MN12-SX predicts that Ga6PAs4Sb in Pmm2 has a calculated bandgap of 1.0 eV. PET-OMat-S (machine-learned potential) predicts that rhombohedral ordered Cs$_{1.5}$Na$_{1.5}$P in R$\bar{3}$m has a volume of 40 Å^3/atom.